Ta-Ti-Ni compound TaTiNi<sub>10</sub> (space group C2/m) by DFT-r2SCAN => mass per unit volume 10.00 g/cm³, mean NN distance 2.480 Å, a 7.134 Å, cell length b 7.182 Å, cell parameter along the c axis 5.579 Å, β (conventional cell) 108.6 deg
RaI<sub>3</sub>Br (space group P1) by DFT-r2SCAN => mass per unit volume 5.024 g/cm³, mean NN distance 3.077 Å, a 6.072 Å, cell length b 8.506 Å, cell parameter along the c axis 9.498 Å, nearest-neighbor distance averaged over I atoms 2.983 Å
strontium calcium copper chloride SrCaCu<sub>2</sub>Cl<sub>8</sub> (space group I422) by DFT-PBEsol => mass per unit volume 3.228 g/cm³, mean NN distance 2.371 Å, a 6.716 Å, cell parameter along the c axis 12.28 Å, mean separation ⟨d⟩ between strontium and its 8 closest neighbors 2.955 Å, mean separation ⟨d⟩ between calcium and its 8 closest neighbors 2.855 Å
calcium scandium indium oxide Ca<sub>2</sub>Sc<sub>3</sub>InO<sub>8</sub> (space group Cm) by DFT-HSE06 => mass per unit volume 4.516 g/cm³, mean NN distance 2.121 Å, a 10.33 Å, cell length b 3.130 Å, cell parameter along the c axis 10.41 Å, β (conventional cell) 90.21 deg
hafnium zirconium titanium oxide Hf<sub>4</sub>ZrTi<sub>3</sub>O<sub>4</sub> (space group Cm) by DFT-r2SCAN => mass per unit volume 9.863 g/cm³, mean NN distance 2.219 Å, a 10.10 Å, cell length b 6.256 Å, cell parameter along the c axis 7.375 Å, β (conventional cell) 132.9 deg
HfTiCr<sub>6</sub>C<sub>4</sub>N<sub>4</sub> (space group P-1) by DFT-r2SCAN => mass per unit volume 7.450 g/cm³, mean NN distance 2.034 Å, a 5.622 Å, cell length b 5.625 Å, cell parameter along the c axis 5.907 Å, mean separation ⟨d⟩ between hafnium and its 6 closest neighbors 2.172 Å
Nb2VNi (space group Ama2) by DFT-r2SCAN => mass per unit volume 8.151 g/cm³, mean NN distance 2.521 Å, a 4.988 Å, cell length b 6.962 Å, cell parameter along the c axis 6.933 Å, mean separation ⟨d⟩ between vanadium and its 14 closest neighbors 2.863 Å
potassium sodium yttrium chloride KNa<sub>2</sub>YCl<sub>6</sub> (space group R-3) by DFT-PBEsol => mass per unit volume 2.221 g/cm³, mean NN distance 2.697 Å, a 7.307 Å, mean separation ⟨d⟩ between potassium and its 6 closest neighbors 3.087 Å, mean separation ⟨d⟩ between sodium and its 6 closest neighbors 2.854 Å
Ag-Au-Sn compound AgAuSn<sub>8</sub> (space group P2/c) by DFT-r2SCAN => mass per unit volume 8.118 g/cm³, mean NN distance 2.900 Å, a 6.872 Å, cell length b 13.00 Å, cell parameter along the c axis 6.516 Å, β (conventional cell) 118.1 deg
Hf3TiZr8N4 (space group C2/m) by DFT-r2SCAN => mass per unit volume 7.984 g/cm³, mean NN distance 2.199 Å, a 10.92 Å, cell length b 9.895 Å, cell parameter along the c axis 5.449 Å, β (conventional cell) 104.7 deg
cesium rubidium silver selenide CsRbAg<sub>6</sub>Se<sub>4</sub> (space group Cm) by DFT-HSE06 => mass per unit volume 6.188 g/cm³, mean NN distance 2.788 Å, a 16.87 Å, cell length b 4.462 Å, cell parameter along the c axis 9.189 Å, β (conventional cell) 113.5 deg
lanthanum cobalt platinum silicide La<sub>2</sub>Co<sub>7</sub>PtSi<sub>2</sub> (space group C2/m) by DFT-PBEsol => mass per unit volume 9.217 g/cm³, mean NN distance 2.440 Å, a 9.438 Å, cell length b 7.931 Å, cell parameter along the c axis 5.208 Å, β (conventional cell) 119.5 deg
yttrium scandium aluminum oxide YSc<sub>3</sub>Al<sub>4</sub>O<sub>12</sub> (space group Pm) by DFT-HSE06 => mass per unit volume 4.582 g/cm³, mean NN distance 1.933 Å, a 4.984 Å, cell length b 7.251 Å, cell parameter along the c axis 5.251 Å, β (conventional cell) 90.27 deg
cadmium hafnate (CdHfO<sub>3</sub>) (space group Pnma) by DFT-r2SCAN => mass per unit volume 9.084 g/cm³, mean NN distance 2.117 Å, a 5.661 Å, cell length b 7.961 Å, cell parameter along the c axis 5.499 Å, mean separation ⟨d⟩ between hafnium and its 6 closest neighbors 2.079 Å
Pt10LiPdAg4 (space group Cmmm) by DFT-r2SCAN => mass per unit volume 16.71 g/cm³, mean NN distance 2.739 Å, a 5.522 Å, cell length b 16.26 Å, cell parameter along the c axis 5.523 Å, mean separation ⟨d⟩ between palladium and its 12 closest neighbors 2.757 Å
bismuth yttrium indium oxide Bi<sub>4</sub>YIn<sub>3</sub>O<sub>12</sub> (space group P1) by DFT-r2SCAN => mass per unit volume 8.374 g/cm³, mean NN distance 2.175 Å, a 5.667 Å, cell length b 6.033 Å, cell parameter along the c axis 8.475 Å, mean separation ⟨d⟩ between indium and its 6 closest neighbors 2.201 Å
Na2Li2ZrS3O (space group Cm) by DFT-HSE06 => mass per unit volume 2.727 g/cm³, mean NN distance 2.275 Å, a 13.16 Å, cell length b 3.617 Å, cell parameter along the c axis 7.950 Å, β (conventional cell) 122.1 deg
BaSrRhH5 (space group Imm2) by DFT-HSE06 => mass per unit volume 4.612 g/cm³, mean NN distance 1.957 Å, mean separation ⟨d⟩ between strontium and its 10 closest neighbors 2.772 Å, mean separation ⟨d⟩ between barium and its 10 closest neighbors 2.794 Å
Sn2ZrTiO6 (space group I4mm) by DFT-PBEsol => mass per unit volume 5.838 g/cm³, mean NN distance 2.001 Å, a 5.561 Å, cell parameter along the c axis 8.690 Å, nearest-neighbor distance averaged over Ti atoms 1.763 Å
MgGe<sub>2</sub>O<sub>5</sub> (space group Pbam) by DFT-r2SCAN => mass per unit volume 5.139 g/cm³, mean NN distance 1.872 Å, a 7.347 Å, cell length b 7.819 Å, cell parameter along the c axis 5.615 Å, mean separation ⟨d⟩ between magnesium and its 8 closest neighbors 2.369 Å
strontium calcium nickel fluoride SrCaNi<sub>4</sub>F<sub>12</sub> (space group C2/m) by DFT-r2SCAN => mass per unit volume 4.111 g/cm³, mean NN distance 2.032 Å, a 11.40 Å, cell length b 9.030 Å, cell parameter along the c axis 5.209 Å, β (conventional cell) 117.2 deg
Ag4Al2Ga (space group Pm) by DFT-r2SCAN => mass per unit volume 7.873 g/cm³, mean NN distance 2.774 Å, a 5.036 Å, cell length b 2.951 Å, cell parameter along the c axis 15.85 Å, β (conventional cell) 96.16 deg
W4Al3InO16 (space group P-1) by DFT-r2SCAN => mass per unit volume 7.715 g/cm³, mean NN distance 1.930 Å, a 6.013 Å, cell length b 7.133 Å, cell parameter along the c axis 7.185 Å, mean separation ⟨d⟩ between aluminum and its 6 closest neighbors 1.945 Å
ordered Sr<sub>0.25</sub>Ca<sub>1.75</sub>Ni (space group P1) by DFT-r2SCAN => mass per unit volume 2.791 g/cm³, mean NN distance 2.719 Å, a 7.255 Å, cell length b 7.257 Å, cell parameter along the c axis 7.816 Å, mean separation ⟨d⟩ between calcium and its 3 closest neighbors 2.932 Å
ordered Cd<sub>0.625</sub>Hg<sub>0.375</sub>O (space group P1) by r2SCAN+D3(BJ) => mass per unit volume 9.567 g/cm³, mean NN distance 2.152 Å, a 6.017 Å, cell length b 6.057 Å, cell parameter along the c axis 6.686 Å, mean separation ⟨d⟩ between mercury and its 2 closest neighbors 2.093 Å
Hf-Zr-Au-In compound Hf<sub>3</sub>Zr<sub>5</sub>Au<sub>8</sub>In<sub>4</sub> (space group Amm2) by DFT-r2SCAN => mass per unit volume 12.46 g/cm³, mean NN distance 2.817 Å, a 7.041 Å, cell length b 10.69 Å, cell parameter along the c axis 10.72 Å, mean separation ⟨d⟩ between hafnium and its 14 closest neighbors 3.200 Å
Cd8Mg2SeSTe8 (space group P1, no. 1) by DFT-HSE06 => mass per unit volume 5.216 g/cm³, mean NN distance 2.718 Å, a 7.869 Å, cell length b 9.102 Å, cell parameter along the c axis 10.13 Å, mean separation ⟨d⟩ between sulfur and its 4 closest neighbors 2.572 Å
barium aluminum gallium selenide BaAlGaSe<sub>4</sub> (space group Ama2) by DFT-r2SCAN => mass per unit volume 4.445 g/cm³, mean NN distance 2.540 Å, a 11.49 Å, cell length b 11.44 Å, cell parameter along the c axis 6.251 Å, mean separation ⟨d⟩ between gallium and its 4 closest neighbors 2.425 Å
Ti-Au-Al-In compound Ti<sub>4</sub>Au<sub>4</sub>Al<sub>3</sub>In (space group Imm2) by DFT-r2SCAN => mass per unit volume 9.691 g/cm³, mean NN distance 2.657 Å, a 4.478 Å, cell length b 11.57 Å, cell parameter along the c axis 7.776 Å, mean separation ⟨d⟩ between aluminum and its 11 closest neighbors 2.834 Å
Co-Ni-Cu compound CoNi<sub>3</sub>Cu<sub>6</sub> (space group C2) by DFT-r2SCAN => mass per unit volume 9.218 g/cm³, mean NN distance 2.467 Å, a 4.331 Å, cell length b 12.58 Å, cell parameter along the c axis 4.330 Å, β (conventional cell) 109.7 deg
HgMg2TeSSe (space group Pm) by DFT-PBEsol => mass per unit volume 4.847 g/cm³, mean NN distance 2.567 Å, mean separation ⟨d⟩ between sulfur and its 4 closest neighbors 2.504 Å, mean separation ⟨d⟩ between tellurium and its 4 closest neighbors 2.758 Å
MgZn3La4Sn4 (space group C2/m) by DFT-r2SCAN => mass per unit volume 6.393 g/cm³, mean NN distance 3.086 Å, a 6.389 Å, cell length b 15.92 Å, cell parameter along the c axis 6.388 Å, β (conventional cell) 90.47 deg